Crystal  Space group  System  Theory  Result
Ir3Si7  Im-3m  (111) slab, top layer half a layer of Si, then Ir3Si3  r²SCAN  outward relaxation of surface Si atoms relative to the slab center -0.17 Å
Zr4N  Cmce  (001) surface, ending in half a plane of N over Zr  r²SCAN  outward relaxation of surface N atoms relative to the slab center -0.38 Å
SnSrTeO6  P312  (11-22) slab, top layer O, then O  r²SCAN  outward relaxation of surface O atoms relative to the slab center -0.17 Å
Ag2SrBa  Amm2  (100) slab, top layer half a layer of SrAg, then BaAg  r²SCAN  outward relaxation of surface Sr atoms relative to the slab center -0.08 Å; outward relaxation of surface Ag atoms relative to the slab center -0.01 Å
PdMgLa  P-62m  (10-10) slab, top layer La, then Pd  r²SCAN  outward relaxation of surface La atoms relative to the slab center -0.17 Å
As2SeS2  P21/c  (101) slab, top layer half a layer of As2S2, then AsSeS  r2SCAN+rVV10  outward relaxation of surface S atoms relative to the slab center 0.24 Å; outward relaxation of surface As atoms relative to the slab center 0.00 Å
Fe10Si  C2/m  (51-1) slab, top layer Fe10Si, then Fe10Si  r²SCAN  outward relaxation of surface Fe atoms relative to the slab center -0.01 Å; outward relaxation of surface Si atoms relative to the slab center -0.05 Å
SrMnO4B  Pnma  (100) slab, top layer O, then B  r2SCAN+U  outward relaxation of surface O atoms relative to the slab center -0.41 Å